Calculated properties

## HfZrO4 (Cmmm), Mn on Zr's site
DD-RSH-CAM results
distance from the Mn atom to its nearest neighbour, O (charge +3): 1.82 Å
displacement of the Mn atom from the lattice site (charge +3): 0.10 Å
distance from the Mn atom to its nearest neighbour, O (charge +2): 1.91 Å
displacement of the Mn atom from the lattice site (charge +2): 0.00 Å
distance from the Mn atom to its nearest neighbour, O (charge +1): 1.85 Å
displacement of the Mn atom from the lattice site (charge +1): 0.14 Å